[PBE0-D3(BJ)] gas-phase reaction W(NEt2)6 + NH3 → W(NH2)(NEt2)5 + HNEt2 (remark: not checked against measurements; the barrier from the reactants' complex may be much higher): activation enthalpy at 298 K (one step, from separated reactants) = 282.7 kJ/mol, activation entropy at 298 K and 1 bar (one step, from separated reactants) = -178 J/(mol K)
[r2SCAN-D4//PBE0-D3(BJ)] gas-phase reaction P(nPr)3 → PH(nPr)2 + propene (remark: not checked against measurements): activation enthalpy at 298 K (one step) = 269.9 kJ/mol
[ωB97M(2)//PBE0-D3(BJ)] gas-phase reaction MoO2Cl2 + HF → MoO2FCl + HCl (remark: not checked against measurements; the barrier from the reactants' complex may be much higher): activation enthalpy at 298 K (one step, from separated reactants) = 39.2 kJ/mol
[CCSD(T)//PBE0-D3(BJ)] gas-phase reaction MoOF3 + SiH4 → Mo(O)HF2 + SiH3F (remark: not checked against measurements): activation enthalpy at 298 K (one step, from separated reactants) = 11.8 kJ/mol
[ωB97M-V//ωB97X-D3(BJ)] gas-phase ligand-exchange reaction TiI4 + Si2H6 → TiHI3 + SiH3SiH2I (remark: not checked against measurements): activation enthalpy at 298 K (from separated reactants, singlet path) = 104.2 kJ/mol
[r2SCAN-D4//PBE0-D3(BJ)] gas-phase reaction Rh(acac)3 + H2 → RhH(acac)2 + Hacac, acac: acetylacetonato (remark: not checked against measurements; oxidative addition wasn't searched): activation enthalpy at 298 K (one step, from separated reactants) = 160.8 kJ/mol
[r2SCAN-D4//ωB97X-D3(BJ)] gas-phase reaction SiCl3(CH2CH2CH3) + SiH3OH → SiCl2(OSiH3)(CH2CH2CH3) + HCl, second reactant: a molecular model of a lone silanol, in its smallest model; surface modeled: silica (remark: not checked against measurements; part of the path wasn't followed, so the barrier may be higher): activation enthalpy at 298 K (from separated reactants, singlet path) = 55.5 kJ/mol
[rev-vdW-DF2//PBE0-D3(BJ)] gas-phase reaction SiCl3OCH3 → SiHCl3 + HCHO (remark: the same calculation in ωB97M-V missed its lab check on main-group barriers): activation enthalpy at 298 K (one step) = 308.8 kJ/mol
[CCSD(T)//PBE0-D3(BJ)] the gas-phase reaction AsH2(nPr) → AsH3 + propene (remark: not checked against measurements): activation enthalpy at 298 K (one step) = 257.6 kJ/mol
[r2SCAN-D4//ωB97X-D3(BJ)] gas-phase reaction HfCl4 + SiH3NHSiH3 → Hf(N(SiH3)2)Cl3 + HCl, second reactant: a molecular model of an imide bridge; surface modeled: silicon nitride (remark: not checked against measurements; the saddle lies below the separated products; another of the model's groups binds in the highest saddle, which may lie too low): activation enthalpy at 298 K (from separated reactants, singlet path) = 57.3 kJ/mol
[ωB97M(2)//PBE0-D3(BJ)] the gas-phase reaction Hf(nPr)(NMe2)3 → HfH(NMe2)3 + propene (remark: not checked against measurements): activation enthalpy at 298 K (one step) = 137.3 kJ/mol
[ωB97M-V//ωB97X-D3(BJ)] gas-phase ligand exchange via proton transfer TiCl4 + (CH3)2NNH2 → Ti(CH3N(CH3)NH)Cl3 + HCl (remark: this method missed its lab check on activation energies): activation enthalpy at 298 K (from separated reactants, singlet path) = 10.1 kJ/mol